transition-state theory on rev-vdW-DF2//r2SCAN+rVV10 run on amorphous TiO2 surface with an OH density of 4.1 nm⁻², (cyclopentadienyl)tris(dimethylamido)hafnium adsorbed, 1.46 nm² supercell, gas pressure 10 Pa (remark: not checked against measurements; one patch of a glass that a learned potential made; the adsorbed molecule has a nearly broken bond) finished: common logarithm of the fraction of sites occupied by the intact molecule at equilibrium at 250 °C, disregarding reactions = -5.7
transition-state theory on r2SCAN+rVV10 run on clean (110) surface of tungsten, tetrakis(ethylmethylamido)hafnium adsorbed on a full inhibitor layer of butylphosphonic acid (bound by BuPO3H2 → PC4H10O3* + ½ H2; 5.4 per nm²), 1.48 nm² supercell, gas pressure 10 Pa (remark: not checked against measurements; with estimated vibrations) finished: common logarithm of the fraction of sites occupied by the intact molecule at equilibrium at 250 °C, disregarding reactions = -10.5
transition-state theory on optB88-vdW//r2SCAN+rVV10 run on bare TiN(100), WF6 adsorbed on a full inhibitor layer of bis(dimethylamino)dimethylsilane (bound by SiMe2(NMe2)2 → SiC4H12N* + C2H6N*; 1.1 per nm²), 1.78 nm² cell, gas at 10 Pa (remark: not checked against measurements; with estimated vibrations) finished: common logarithm of the fraction of sites occupied by the intact molecule at equilibrium at 400 °C, disregarding reactions = 0.0
transition-state theory on ωB97M-V//r2SCAN+rVV10 run on a-Si3N4 surface bearing 4.3 NH2 groups and 4.3 NH groups per nm², (cyclopentadienyl)tris(dimethylamido)hafnium adsorbed on a full inhibitor layer of acetylacetone (enol) (bound by Hacac + NH2* → C5H7O2* + NH3; 3.4 per nm²), less one molecule per cell,, 1.16 nm² supercell, gas pressure 10 Pa (remark: not checked against measurements; one patch of a glass that a learned potential made; the slab has a lower form; with estimated vibrations) finished: common logarithm of the fraction of sites occupied by the intact molecule at equilibrium at 250 °C, disregarding reactions = -5.9
transition-state theory on ωB97M-V//r2SCAN+rVV10 run on amorphous SiO2 with 4.1 OH per nm², Hf(NO3)4 adsorbed on a full inhibitor layer of (dimethylamino)trimethylsilane (bound by SiMe3(NMe2) + H* → SiC3H9* + C2H7N; 2.8 per nm²), less one molecule per cell,, 1.45 nm² cell, gas at 10 Pa (remark: not checked against measurements; one patch of a glass that a learned potential made; the slab has a lower form; with estimated vibrations) finished: common logarithm of the fraction of sites occupied by the intact molecule at equilibrium at 250 °C, disregarding reactions = -6.0
transition-state theory on optB88-vdW//r2SCAN+rVV10 run on amorphous HfO2 with 6.7 OH per nm², HfCl4 adsorbed, 1.19 nm² cell, gas at 10 Pa (remark: not checked against measurements; one patch of a glass that a learned potential made) finished: common logarithm of the fraction of sites occupied by the intact molecule at equilibrium at 250 °C, disregarding reactions = 0.0
transition-state theory on HSE06-D3(BJ)//r2SCAN+rVV10 run on bare Ge(100), with buckled dimers (p(2×2)), SiH3Cl adsorbed, 1.28 nm² cell, gas at 10 Pa (remark: not checked against measurements) finished: common logarithm of the fraction of sites occupied by the intact molecule at equilibrium at 250 °C, disregarding reactions = -6.2
transition-state theory on rev-vdW-DF2//r2SCAN+rVV10 run on clean (111) surface of copper, HfCl4 adsorbed on a full inhibitor layer of butylamine (bound by BuNH2 → C4H10N* + ½ H2; 6.1 per nm²), 1.48 nm² supercell, gas pressure 10 Pa (remark: not checked against measurements; with estimated vibrations) finished: common logarithm of the fraction of sites occupied by the intact molecule at equilibrium at 250 °C, disregarding reactions = -10.9
transition-state theory on r2SCAN+rVV10 run on clean (0001) surface of ruthenium, pentakis(dimethylamido)tantalum adsorbed on a full inhibitor layer of acetylacetone (enol) (bound by Hacac → C5H7O2* + ½ H2; 2.5 per nm²), 1.57 nm² supercell, gas pressure 10 Pa (remark: not checked against measurements; with estimated vibrations) finished: common logarithm of the fraction of sites occupied by the intact molecule at equilibrium at 250 °C, disregarding reactions = -6.4
transition-state theory on optB88-vdW//r2SCAN+rVV10 run on amorphous Al2O3 surface with an OH density of 7.2 nm⁻², tetrakis(dimethylamido)hafnium adsorbed on a full inhibitor layer of butylphosphonic acid (bound by BuPO3H2 + OH* → PC4H10O3* + H2O; 5.4 per nm²), less one molecule per cell,, 1.11 nm² supercell, gas pressure 10 Pa (remark: not checked against measurements; one patch of a glass that a learned potential made; the reference layer relaxed to a lower form; the slab has a lower form; with estimated vibrations) finished: common logarithm of the fraction of sites occupied by the intact molecule at equilibrium at 250 °C, disregarding reactions = -4.2
transition-state theory on HSE06-D3(BJ)//r2SCAN+rVV10 run on AlN(0001) with three NH2 and one NH3 per four surface Al atoms, (dimethylamino)trimethylsilane adsorbed, 1.00 nm² supercell, gas pressure 10 Pa (remark: not checked against measurements; the polar slab has an unscreened field) finished: common logarithm of the fraction of sites occupied by the intact molecule at equilibrium at 250 °C, disregarding reactions = -7.9
transition-state theory on rev-vdW-DF2//r2SCAN+rVV10 run on bare Mo(110), MoO2Cl2 adsorbed on a full inhibitor layer of benzenethiol (bound by PhSH → C6H5* + S* + ½ H2; 2.0 per nm²), less one molecule per cell,, 1.54 nm² cell, gas at 10 Pa (remark: not checked against measurements; with estimated vibrations) finished: common logarithm of the fraction of sites occupied by the intact molecule at equilibrium at 400 °C, disregarding reactions = 0.0